Computed values

| Formula | Space group | Case | Theory | Shortest C-Mo distance [Å] |
|---|---|---|---|---|
| molybdenum | Im-3m | Si_Mo + C_i defect complex, cell with 108 lattice sites, defect–defect distance 3.54 Å, 2 bridging host atoms, C 6-fold coordinated to Mo | r2SCAN | 1.95 |
| molybdenum mononitride | Pnma | C_{i} defect, other low-energy geometry: C_N with the ejected host N off-lattice, C–Mo coordination number 6, C offset 0.07 Å from the nearest ideal N site | r2SCAN | 2.10 |